Computed values

Task: estimate the r²SCAN result for AuRhFe in Cmcm.
Answer: magnetisation 1.09 T and spin polarisation at Fermi level -37 %

Q: What does r²SCAN give for Mn3Nb3C in I41md?
A: The magnetisation is 0.26 T and the spin polarisation at Fermi level is 11 %.

Q: What does r²SCAN+U+rVV10 give for Au2MnBr6 in C2/c?
A: The magnetisation is 0.19 T and the spin polarisation at Fermi level is -12 %.

Q: What does r²SCAN+rVV10 give for AuAg3Ba8 in R-3m?
A: The magnetisation is 0.020 T and the spin polarisation at Fermi level is 13 %.

Task: estimate the r²SCAN+rVV10 result for Pa2CeK2Se6 in C2/m.
Answer: magnetisation 0.13 T and spin polarisation at Fermi level 100 %

Task: estimate the r²SCAN result for ZnIrNi2 in Pmm2.
Answer: magnetisation 0.052 T and spin polarisation at Fermi level -5 %

Task: estimate the r²SCAN+U result for VAlCe2O6 in P21/c.
Answer: magnetisation 0.41 T

Q: What does r²SCAN give for PdMg4Y5 in P4/mmm?
A: The magnetisation is 0.033 T and the spin polarisation at Fermi level is 7 %.

Task: estimate the r²SCAN result for NpO2 in Fm-3m.
Answer: magnetisation 0.87 T

Q: What does r²SCAN+U give for PuBaCsBr6 in P-31c?
A: The magnetisation is 0.14 T.

Task: estimate the r²SCAN result for β-FeTiH in Pmma.
Answer: magnetisation 0.39 T and spin polarisation at Fermi level 29 %

Q: What does r²SCAN+U give for UAgLiCl6 in P-31c?
A: The magnetisation is 0.10 T.